First-principles data

crystal & system & method & remark & lattice constant (fixed at the lone layer's) [Å] & electrostatic potential step (vacuum above minus below) [mV] & out-of-plane 2D polarization (positive upward) [pC/m] \\
\hline
4-layer WSe$_2$ slab in the AbA-BcB-CaC-AcA configuration & sites lettered from the bottom, anions in capitals & LDA & not checked against measurements & 3.252 & -131.7 & -1.166 \\